Task: estimate the HSE06 on r2SCAN geometries result for an In atom (bonded to 5 O; 3.02 Å from the defect) at an O vacancy (charge 0; the missing O was bonded to 2 In and 1 Ga; nearest metals Ga at 1.1 Å, In at 2.0 Å, In at 3.0 Å, Zn at 3.2 Å and In at 3.6 Å) in amorphous InGaZnO4 (cooled at 270 K/ps) (remark: such values missed their lab check, which had only other elements; a learned potential made the glass; includes a lasting rearrangement of the glass).
Answer: ¹¹⁵In NMR quadrupolar coupling parameter C_Q 126 MHz

Task: estimate the HSE06 on r2SCAN geometries result for an In atom (bonded to 6 O; 2.29 Å from the defect) at an O vacancy (charge +2; the missing O was bonded to 4 In; nearest metals In at 2.1 Å, In at 2.2 Å, In at 2.3 Å, In at 2.7 Å and In at 3.5 Å) in amorphous In2O3 (remark: such values missed their lab check, which had only other elements; a learned potential made the glass; the structure isn't a minimum in HSE06; includes a lasting rearrangement of the glass).
Answer: ¹¹⁵In NMR quadrupolar coupling parameter C_Q -204 MHz

Task: estimate the HSE06 on r2SCAN geometries result for an In atom (bonded to 6 O at 2.08 to 2.37 Å) (the higher in coupling of 2 such) in amorphous InGaO_x (In/Ga = 3/1) (pristine, quenched model 3) (remark: such values missed their lab check, which had only other elements; a learned potential made the glass; the sign means little, as η is near 1).
Answer: ¹¹⁵In NMR quadrupolar coupling parameter C_Q 231 MHz

Q: What does r2SCAN give for an In atom (with a share of the trapped electrons; neighbours O at 2.07, 2.16 and 2.28 Å; nearest metal In at 3.08 Å; 2.8 Å from the defect) at an O vacancy holding one H (charge -1; as H on metal; the missing O was bonded to 3 In and 1 Zn; nearest metals Zn at 1.8 Å, In at 2.2 Å, In at 2.7 Å, In at 2.8 Å and In at 3.4 Å) in amorphous 2:1:1 indium-gallium-zinc oxide (remark: such values missed their lab check, which had only other elements; a learned potential made the glass; it may ionize in a larger cell; metals trap two of the electrons, and in HSE06 such forms are almost never as stable as charge +1)?
A: The ¹¹⁵In NMR quadrupolar coupling parameter C_Q is 293 MHz and the asymmetry η_Q of the quadrupole coupling tensor is 0.64.

Q: What does HSE06 on r2SCAN geometries give for an In atom (bonded to 6 O; 3.71 Å from the defect) at an O vacancy holding one H (charge +1; as H on metal; the missing O was bonded to 2 In and 1 Ga; nearest metals Ga at 1.7 Å, In at 2.2 Å, In at 2.3 Å, Zn at 2.7 Å and Zn at 3.5 Å) in amorphous 4:2:3 indium-gallium-zinc oxide (remark: such values missed their lab check, which had only other elements; a learned potential made the glass)?
A: The ¹¹⁵In NMR quadrupolar coupling parameter C_Q is -168 MHz.

Q: What does r2SCAN give for an In atom (bonded to 5 O at 2.09 to 2.23 Å) in amorphous In-Ga-Zn oxide (In:Ga:Zn = 3:1:2) (defect-free, quenched sample 3) (remark: such values missed their lab check, which had only other elements; a learned potential made the glass; the sign means little, as η is near 1)?
A: The ¹¹⁵In NMR quadrupolar coupling parameter C_Q is 168 MHz and the asymmetry η_Q of the quadrupole coupling tensor is 0.97.

Q: What does HSE06 on r2SCAN geometries give for an In atom (bonded to 5 O and 1 H; to 6 O without the defect; 1.95 Å from the defect) at an O vacancy holding two H (charge +2; as one H on metal and a hydroxyl; the missing O was bonded to 1 In and 2 Ga; nearest metals In at 2.0 Å, Ga at 2.2 Å, Ga at 2.2 Å, Ga at 3.2 Å and In at 3.3 Å) in amorphous InGaO_x (In/Ga = 1/1) (remark: such values missed their lab check, which had only other elements; a learned potential made the glass; the structure isn't a minimum in HSE06)?
A: The ¹¹⁵In NMR quadrupolar coupling parameter C_Q is 144 MHz.

Q: What does r2SCAN give for an In atom (bonded to 6 O at 2.06 to 2.52 Å) in amorphous 4:1:1 indium-gallium-zinc oxide (pristine, quenched model 2) (remark: such values missed their lab check, which had only other elements; a learned potential made the glass; the sign means little, as η is near 1)?
A: The ¹¹⁵In NMR quadrupolar coupling parameter C_Q is 314 MHz and the asymmetry η_Q of the quadrupole coupling tensor is 0.90.